{"compound": "LiNbO3-type ZnTiO3", "space_group": "R3c", "method": "PBEsol", "computed E_gap [eV]": 2.89, "experiment": "ZnTiO3 (R-3): band gap 3.1 eV"}
{"compound": "tetragonal BeMnS2", "space_group": "I-42d", "system": "under an applied pressure of 1.5 GPa", "method": "PBEsol", "lowest photon energy hν with α ≥ 10 μm⁻¹ [eV]": 1.837, "reflectivity R(λ = 589 nm) [%]": 35.82, "index of refraction n for 589 nm light": 3.545, "k at 589 nm": 1.199, "index of refraction n for 193 nm light": 2.243, "k at 193 nm": 1.115}
{"compound": "orthorhombic AgS2Y", "space_group": "Amm2", "method": "PBEsol", "remark": "doubtful", "hole eff. mass (directional harmonic avg.) [m_0]": 1.398}
{"compound": "trigonal Co4Ni3Pd3", "space_group": "P3m1", "system": "+1% uniaxial deformation along [11-20]", "method": "PBEsol", "density of states within about 0.2 eV of the Fermi energy [states/eV per atom]": 1.151, "spin polarisation near the Fermi level [%]": -68.05, "maximum site-projected spin moment [μ_B]": 1.887, "strain energy per atom [meV atom⁻¹]": 0.959, "longitudinal stress in uniaxial tension (+) or compression (−) [GPa]": 2.405}
{"compound": "tetragonal CdO2Zn", "space_group": "I-42d", "method": "HSE06", "computed E_gap [eV]": 1.44}
{"compound": "cubic Gd3NSn", "space_group": "Pm-3m", "method": "PBEsol", "ΔH_f [eV/atom]": -1.17}
{"compound": "orthorhombic Ag2GeS2Te", "space_group": "Imm2", "system": "strained +3% in shear between [001] and [100]", "method": "r2SCAN", "strain energy per atom [meV atom⁻¹]": 1.198, "shear stress [GPa]": 0.524}
{"compound": "tetragonal Mn3Nb2Ti", "space_group": "P4/mmm", "system": "+2.4% uniaxial deformation along [001]", "method": "r2SCAN", "density of states within about 0.2 eV of the Fermi energy [states/eV per atom]": 0.527, "spin polarisation near the Fermi level [%]": -46.57, "maximum site-projected spin moment [μ_B]": 0.655, "strain energy per atom [meV atom⁻¹]": 8.043, "longitudinal stress in uniaxial tension (+) or compression (−) [GPa]": 7.553}